DFT results

CaMgF₄ (No. 65), substitutional Ag on the Mg site, 1/4 substitution / PBE+D3(BJ) (remark: doubtful: it includes the strain energy of another functional's geometry) / substitutional energy 7.2 eV
Li₂Y (No. 227), neutral O interstitial, Y-rich environment, 24 atoms per supercell / r²SCAN (remark: doubtful: it includes the strain energy of another functional's geometry) / energy of formation -6.0 eV
BiSbTe3 (R3m), sheet, 3 layers / PBEsol+D3(BJ) (remark: doubtful) / E_vac − E_VBM 4.9 eV
ordered Si₀.₅Ge₀.₅ (No. 26) / revPBE / calculated maximum bandgap in the neighbourhood of the Fermi energy 0.570 eV / calculated occupied-unoccupied gap 0.570 eV; vs experiment: Si0.5Ge0.5 (alloy, amorphous): optical gap 1.43 eV (film, hydrogenated a-Si,Ge:H, about 50 at.% Ge, magnetron sputtered, Tauc plot)
BaPbSn₂S₄(010) surface (No. 12), t_film = 4.2 Å / GGA-PBEsol / mean nearest-neighbor separation 2.643 Å / film thickness t from the outermost nuclear positions 2.240 Å / shortest interatomic contact 2.551 Å
Sr₂HfTiO₆(100) surface (No. 87), t_film = 8.5 Å / PBE+U / E_vac − E_VBM 5.7 eV
Sr₃CrN₃ (No. 176) / r²SCAN / density of electronic states g(E) within roughly 0.4 eV on either side of the Fermi level 0.213 states/eV per atom
L11 NiCu(112̄0) surface, t_film = 8.6 Å / RPBE (remark: doubtful: it includes the strain energy of another functional's geometry) / surface energy per unit area 2.2 J/m²
fluorite-type PtSn₂(111) surface, t_film = 14.9 Å / WC / work function φ 4.0 eV
YLuCl₆ (No. 5), sheet, 2L / PBE+D3(BJ) / E_vac − E_VBM 8.2 eV
TaNbC2 (P-6m2), V substituting for Ta (site 1 of 2), 1 in 9 / GGA-PBE / density of electronic states g(E) within roughly 0.4 eV on either side of the Fermi level 0.448 states/eV per atom
ordered MgSe₀.₇₅Te₀.₂₅(010) surface (No. 8), t_film = 4.3 Å / GGA-PBEsol / surface energy per unit area 0.4 J/m²